DFT results

[r2SCAN] monoclinic SnPdNb₂ [P2₁/m]: permittivity at 633 nm (ε1) = -3.3, permittivity at 633 nm (ε2) = 27
[HSE06] triclinic C₁₀H₁₄CdN₄O₄ [P-1]: calculated least direct gap = 6.02 eV, calculated band gap with spin-orbit coupling = 5.99 eV